formula & system & theory & remark & (+1/0) charge transition level above the a-In$_2$O$_3$ VBM [eV] \\
\hline
magnesium on the indium site with added hydrogen near the interface of a-HfO$_2$ on a-In$_2$O$_3$ & 3.0 Å into the amorphous In2O3 from interface 1 & HSE06 & one site in one model; a metastable level; the glass itself may hold the carrier; this method missed its lab check & 0.89 \\